Simulation summary

amorphous In-Zn oxide (In:Zn = 1:3), O vacancy holding two H (charge +1; as two H on metals; the missing O was bonded to 4 Zn; nearest metals Zn at 1.7 Å, Zn at 2.0 Å, Zn at 2.5 Å, Zn at 3.2 Å and Zn at 3.5 Å)
functional: LAK on r2SCAN geometries
remark: not checked against measurements; a learned potential made the glass; the structure isn't a minimum in HSE06; this form is never the stable one in HSE06
rms EPR linewidth ΔB$_{rms}$ (whole pattern, In, Ga and H hyperfine structure): 7.7 mT
rms width of the whole ESR spectrum from In, Ga and H hyperfine coupling with the dominant nucleus omitted: 4.6 mT
PR_spin (fraction of cell, ≈150 atoms): 0.075

electron-impact ion-pair formation from gas-phase PtOCl$_{2}$ giving PtOCl⁺ and Cl⁻
functional: B2GP-PLYP-D3(BJ)//ωB97X-D3(BJ)
remark: not checked against measurements; a ground state's spin is unsure
thermodynamic energy threshold E$_{thr}$ at 0 K: 9.12 eV

amorphous InGaZnO$_{4}$ cooled from the melt at 3 K/ps, In atom (bonded to 4 O at 2.02 to 2.18 Å), pristine structure from quench run 2
functional: LAK on r2SCAN geometries
remark: such values missed their lab check, which had only other elements; a learned potential made the glass
¹¹⁵In C_Q: -405 MHz

SiMe3(NEt2) adsorbed on TiN(111), with a full layer of O in the places of the next N, and H on one O in three, intact molecule, surface coverage 1.08 nm^-2
functional: r2SCAN+rVV10
remark: an idealized termination
shortest H···N hydrogen-bond distance (surface O-H donor): 1.58 Å
largest change in Si-N bond length on adsorption: 0.059 Å
largest change in C-N bond length on adsorption: 0.033 Å

cobalt disilicide (CoSi$_{2}$), {100}-microfaceted close-packed step (A step) on the (111) surface, CaF2-type, no reconstruction, vicinal (335) with 11.9 Å wide terraces ending in a complete Si-Co-Si trilayer, step one trilayer high, 2nd-lowest-energy edge (PBEsol, mid-range μ), stoichiometric, minimum edge CN = 5 on Si
functional: r2SCAN+rVV10 on rescaled PBEsol geometries
remark: such dipoles came out smaller than the few measured ones
dipole moment per step-edge period μ$_{step}$ (positive for a work function decrease): 0.341 D

formation of cyclo[C(CCH)CCHCHCH]* and H* from cyclo[C(CCH)CHCHCHCH]* on the IrAl(110) facet with Al/Ir termination
functional: rev-vdW-DF2
stretched C-H bond length in the TS geometry (bond breaking): 1.53 Å
magnitude of the imaginary vibrational wavenumber at the saddle point, slab kept rigid: 822 cm^-1
net adsorbate charge at the transition state from Bader analysis: -1.38 e
zero-point energy correction to the forward activation energy: -0.15 eV

a-Ta$_{2}$O$_{5}$ with an OH site density of 4.7 sites/nm², MoCl5 adsorbed on a full inhibitor layer of acetylacetone (enol) (bound by Hacac + OH* → C5H7O2* + H2O; 3.1 per nm²), 1.27 nm² supercell
functional: r2SCAN+rVV10
remark: not checked against measurements; one patch of a glass that a learned potential made; the slab has a lower form
molecular adsorption energy (negative if bound): -1.09 eV

isolated system of one neutral selenium atom and one neutral platinum atom, lowest electronic state found, relative to the separated-atom limit
functional: scalar-relativistic CCSD(T)
remark: not checked against measurements; lacks spin-orbit coupling, which matters here
interatomic potential at 1.1 Å: 131.4 eV
interatomic potential at 1.2 Å: 80.41 eV
interatomic potential at 1.3 Å: 48.64 eV
interatomic potential at 1.4 Å: 28.60 eV
interatomic potential at 1.5 Å: 15.86 eV
interatomic potential at 1.6 Å: 7.751 eV